formula & space group & case & method & remark & principal ⁷⁷Se hyperfine value (smallest in size) [MHz] & principal ⁷⁷Se hyperfine value (middle in size) [MHz] & principal ⁷⁷Se hyperfine value (largest in size) [MHz] \\
\hline
ZnGaInO4 & P2/m, monoclinic & O-site Se (SeO), Ga and Zn ordered in rows, charge +1, spin 1/2, on the O site with 2 Ga and 2 Zn at a mean 2.03 Å, about Cs symmetry, nucleus: Se with 2 Ga at 2.33 Å and 2 Zn at 2.35 to 2.51 Å, part of the defect and with the most spin & HSE & this charge is never the stable one; the isotropic part lacks core polarization; in a test radical the isotropic part was over 25% off the all-electron value & -253 & -256 & 748 \\